DFT results

DFT (r2SCAN) run on GaNi2Co2FeMnGe (P-4m2) finished: maximum local moment m_max = 3.65 Bohr magnetons, volume magnetization μ0M = 1.38 T, magnitude of the spin polarization at the Fermi level = 31 %, energy change from FM to the most stable non-FM ordering = 62.1 meV per magnetic atom
r2SCAN+rVV10 run on CsCuWTe4 (I-4) finished: density ρ = 6.21 g cm⁻³, energy relative to competing phases = 49 meV per atom, cohesive energy of the solid = 3.69 eV per atom
r2SCAN+rVV10 run on K8H3O (R-3m) finished: E_f = -0.4 eV per atom
RPBE run on PtRhGe2 (P2_1/m), (011) face, slab: large finished: H adsorption energy (RPBE) = -0.10 eV, S adsorption energy (RPBE) = -0.41 eV, difference in energy of adsorption (H minus S) at the GGA-RPBE level = 0.31 eV
DFT (r2SCAN) run on CuTmBaS3 (Pnma) finished: density ρ = 5.49 g cm⁻³, energy relative to competing phases = 41 meV per atom
r2SCAN+rVV10 run on pyrochlore Lu2Ge2O7 finished: bulk elastic modulus = 231 GPa
hybrid DFT (HSE06) run on Bi2LiNaO6 (R3) finished: net magnetization = 0.0 Bohr magnetons per atom
DFT (r2SCAN) run on Sc4Ta2C5 (Cm) finished: modulus of rigidity (G) = 136 GPa, elastic modulus (E) = 320 GPa
DFT (r2SCAN) run on AlFe4Th4Si3 (P4mm) finished: density ρ = 8.94 g cm⁻³, energy relative to competing phases = 57 meV per atom, cohesive energy of the solid = 5.42 eV per atom, DOS(EF) = 0.18 per eV per atom
HSE06, as a correction to r2SCAN+rVV10 run on Cs8As2Se9 (P-1), (01-1) surface finished: IP_HSE06 = 4.00 eV, EA (HSE06, most stable surface) = 1.78 eV
DFT (r2SCAN) run on Tm2SiO5 (P2_1/c) finished: E_f = -3.7 eV per atom
r2SCAN+rVV10 run on Y2O2Te (I4/mmm) finished: modulus of rigidity (G) = 45 GPa, elastic modulus (E) = 116 GPa
r2SCAN+rVV10 run on AlSm3O6 (R-3), (10-11) face (remark: 4f levels left out) finished: semilocal EA = 0.33 eV, semilocal ionisation potential IP = E_vac − EV = 5.00 eV
hybrid DFT (HSE06) run on InScCuAgO4 (P3m1), non-spin-polarized finished: calculated energy gap = 1.7 eV
r2SCAN+U run on Ba2SrFe2O6 (I4/mmm) finished: bulk elastic modulus = 110 GPa
DFT (r2SCAN) run on Be2SiC2 (P6_3cm), (11-20) face finished: surface energy σ = 2.3 J m-2
DFT (r2SCAN) run on LiNa3P4O12 (C2) finished: net magnetization = 0.0 Bohr magnetons per atom
the study of a defect (r2SCAN+rVV10, against HSE06's band edges, with one trapped carrier's self-interaction removed) run on BeZn3S4 (P-43m), P_S finished: ΔEf of the defect at midgap under optimal growth conditions for its formation = 0.54 eV
hybrid DFT (HSE06) run on TaIO5 (Pm) finished: calculated energy gap = 2.3 eV
r2SCAN+rVV10 run on Ba2MgIr2 (C2/m) finished: modulus of rigidity (G) = 18 GPa, elastic modulus (E) = 47 GPa
DFT (r2SCAN) run on Zr4CN3 (R-3m) finished: density ρ = 7.05 g cm⁻³, energy relative to competing phases = 14 meV per atom, cohesive energy of the solid = 7.32 eV per atom, DOS(EF) = 0.29 per eV per atom
r2SCAN+U run on Ti3Cu2O8 (C2/m) finished: density ρ = 4.65 g cm⁻³, energy relative to competing phases = 85 meV per atom
hybrid DFT (HSE06) run on Al3In2Cu5O10 (Cmcm) finished: calculated energy gap = 2.6 eV
DFT (r2SCAN) run on YCo (P63/mmc) finished: density ρ = 5.36 g cm⁻³, energy relative to competing phases = -19 meV per atom, cohesive energy of the solid = 4.54 eV per atom, DOS(EF) = 0.54 per eV per atom
DFT (r2SCAN) run on Zr3InC2Bi (P21/m), (001) surface finished: workfunction = 4.4 eV
r2SCAN+U, with faces that a learned potential relaxed and DFT didn't run on Fe2ZnO4 (P2_1/m) finished: E_f (5 nm NP, from slabs relaxed by MLIP, not DFT) = -1.525 eV per atom
DFT (r2SCAN) run on Sn8Ti7PbF48 (Fm-3m) finished: net magnetization = 0.0 Bohr magnetons per atom
r2SCAN+rVV10 run on In2BiSbS6 (Pmn2_1) finished: modulus of rigidity (G) = 19 GPa, elastic modulus (E) = 49 GPa
DFT (r2SCAN) run on Al4Zn2Au3Pd3 (P-3m1), (11-20) face finished: surface energy σ = 1.0 J m-2
DFT (PBEsol) run on ZrHf2YN4 (R-3m), (0001) face finished: surface energy σ = 2.4 J m-2
DFT (r2SCAN) run on AlGaNa2S4 (I-42m) finished: density ρ = 2.82 g cm⁻³, energy relative to competing phases = 44 meV per atom, cohesive energy of the solid = 3.78 eV per atom
r2SCAN+rVV10 run on MnSb10Te7 (P-3m1) finished: maximum local moment m_max = 4.45 Bohr magnetons, volume magnetization μ0M = 0.00 T, magnitude of the spin polarization at the Fermi level = 0.00 %, energy change from FM to the most stable non-FM ordering = -24 meV per magnetic atom